molybdenite (MoS2) [P63/mmc], Ta–vacancy defect pair (Ta_Mo–v_Mo) / r2SCAN meta-GGA / pairing energy (Ta_Mo⁻¹ + v_Mo⁰ → (Ta_Mo–v_Mo)⁻¹, isolated defects minus complex) 0.31 eV / pairing energy (Ta_Mo⁻¹ + v_Mo⁻¹ → (Ta_Mo–v_Mo)⁻², isolated defects minus complex) -0.06 eV
SiTe2 [I-42d], (001) slab, Si termination above 2 Te, from the bulk band edges / r2SCAN+rVV10 / CBM depth below vacuum 4.5 eV